Computed values

## trigonal In4PAs2Sb (space group P3m1), Se-on-P substitution (Se(P)), 1 in 4
DFT (PBE) results
computed E_LUMO − E_HOMO: 0.000 eV

## tetragonal K2TaNbO6 (space group P4/mmm), Cl-on-O substitution (Cl(O)) (next to 2 Ta), 8.33% Cl
HSE06 hybrid DFT results
computed E_LUMO − E_HOMO: 0.000 eV

## orthorhombic SiGe (space group Pmma), under +3% of biaxial strain in the (010) plane ({110} on the underlying cubic axes)
DFT (PBE) results
computed E_LUMO − E_HOMO: 0.000 eV

## SnTe (space group R-3m), neutral Sn vacancy, under +0.75% of biaxial strain in the (0001) plane, 32-atom cell
r2SCAN meta-GGA results
computed E_LUMO − E_HOMO: 0.000 eV

## alpha-Na2MgPb, neutral vacancy on the Na sublattice (V(Na)), 32-atom cell
r2SCAN meta-GGA results
computed E_LUMO − E_HOMO: 0.000 eV

## trigonal indium monoarsenide (space group P3m1), Te-on-As substitution (Te(As)), 1 in 18
PBE+D3 results
computed E_LUMO − E_HOMO: 0.000 eV

## PtS2 (space group P-3m1), Cl substituting for S, under -0.8% of biaxial strain in the (0001) plane, 1 in 18
r2SCAN meta-GGA results
computed E_LUMO − E_HOMO: 0.000 eV

## tetragonal SnCSi6 (space group P-42m)
GFN1-xTB (tight binding) results
computed E_LUMO − E_HOMO: 0.000 eV

## monoclinic gallium sesquioxide, N-on-O substitution (N(O)) (site 3 of 3), 8.33% N
HSE06@PBE results
computed E_LUMO − E_HOMO: 2.909 eV
M_tot per cell: 1 Bohr magnetons
maximum local spin moment: 0.299 Bohr magnetons

## rhombohedral SnSi3 (space group R3m), neutral vacancy on the Si sublattice (V(Si)) (next to 3 Si and 1 Sn), 28-atom cell
mBJ results
computed E_LUMO − E_HOMO: 0.000 eV

## B20 CoSi (space group P213), Pt substituting for Co, 1 in 16
MS2 results
computed E_LUMO − E_HOMO: 0.000 eV

## triclinic Ge3Si (space group P1), Ga-on-Ge substitution (Ga(Ge)) (site 1 of 9), 1 in 18
DFT-LDA results
computed E_LUMO − E_HOMO: 0.000 eV

## triclinic Ga2AlAs2Sb (space group P1), neutral vacancy on the Ga sublattice (V(Ga)) (site 2 of 4), 24-atom cell
DFT (PBE) results
computed E_LUMO − E_HOMO: 0.000 eV

## Cd5STe4 (space group R3m), Sb substituting for Te (site 1 of 4), 25% Sb
DFT (PBE) results
computed E_LUMO − E_HOMO: 0.000 eV

## trigonal InGaPAs (space group P3m1), neutral Ga-on-As antisite defect (Ga(As)) (next to 3 Ga and 1 In), 32-atom cell
DFT (PBE) results
computed E_LUMO − E_HOMO: 0.000 eV

## Zn8S7Te (space group P3m1), Ga substituting for Zn (site 6 of 8), 4.17% Ga
PBE+D3 results
computed E_LUMO − E_HOMO: 0.000 eV

## tetragonal Cs4LiFeBr8 (space group P4/mmm), neutral vacancy on the Br sublattice (V(Br)) (next to 1 Li), 28-atom cell
PBE0 results
computed E_LUMO − E_HOMO: 1.057 eV
M_tot per cell: 7 Bohr magnetons
maximum local spin moment: 3.413 Bohr magnetons

## tetragonal BaSrZrTiO6 (space group P42/m), vanadium-on-Zr substitution, 1 in 4
B3LYP results
computed E_LUMO − E_HOMO: 3.026 eV
M_tot per cell: 1 Bohr magnetons
maximum local spin moment: 0.757 Bohr magnetons

## corundum-type dithallium trioxide, neutral vacancy on the Tl sublattice (V(Tl)), 30-atom cell
DFT (PBE) results
remark: doubtful: the moment doesn't fit the electron count, so bands are partly filled on this k-mesh
computed E_LUMO − E_HOMO: 0.000 eV

## monoclinic In2GaAl2Sb5 (space group Cm), Sn-on-In substitution (Sn(In)), 1 in 6
DFT-LDA results
computed E_LUMO − E_HOMO: 0.000 eV

## trigonal HfTiS4 (space group P-3m1), Sb-on-Hf substitution (Sb(Hf)), 25% Sb
HSE06 hybrid DFT results
remark: doubtful: the step to a band edge, which was taken from another method's bands, may not hold here
computed E_LUMO − E_HOMO: 0.000 eV

## orthorhombic Ta2Se5 (space group Pbam), neutral vacancy on the Se sublattice (V(Se)) (site 1 of 3), 28-atom cell
HSE06 hybrid DFT results
remark: doubtful: the moment doesn't fit the electron count, so bands are partly filled on this k-mesh
computed E_LUMO − E_HOMO: 0.000 eV
M_tot per cell: 1 Bohr magnetons
maximum local spin moment: 0.166 Bohr magnetons

## cubic palladium ditelluride (space group Pa-3), Co-on-Pd substitution (Co(Pd)), 1 in 8
WC results
remark: doubtful
computed E_LUMO − E_HOMO: 0.000 eV

## Ge7Si5 (space group R3), P substituting for Si (site 1 of 5), 1 in 10
GFN1-xTB (tight binding) results
computed E_LUMO − E_HOMO: 0.000 eV